## first intermediate along the aqueous pathway in which H2O2, its O-O bond kept, cleaves the Zr-O bond of Zr(OH)3-OZr(OH)3 (ZrO2 cluster), 3 further explicit waters, etchant at 1 mol/L, a path on which the metal first binds the new group; at this point: with the bond whole and a new group other than water on the metal
B3LYP-D4/C-PCM results
internuclear distance of the scissile Zr–O bond to the leaving group: 2.217 Å

## third transition state in the aqueous cleavage of the Zr-O bond of Zr(OH)3-OZr(OH)3 (a cluster model of ZrO2) by acetic acid, 3 further explicit waters, etchant at 1 mol/L, a path on which the metal first binds the new group; at this point: Zr-O breaks
B3LYP-D4/C-PCM results
internuclear distance of the scissile Zr–O bond to the leaving group: 2.887 Å
modulus of the imaginary frequency ωi: 116 cm⁻¹